Computed values

CuAg3Cd2Ge2Te8 (space group C2) | TM (remark: doubtful: it includes the strain energy of another functional's geometry) | energy of mixing from Cu2CdGeTe4 and Ag2CdGeTe4 in the I-42m structure 1.891 meV/atom
monoclinic Cu3AgCd2Ge2Te8 (space group C2, no. 5) | DFT-PBEsol | energy of mixing from Cu2CdGeTe4 and Ag2CdGeTe4 in the I-42m structure 1.706 meV/atom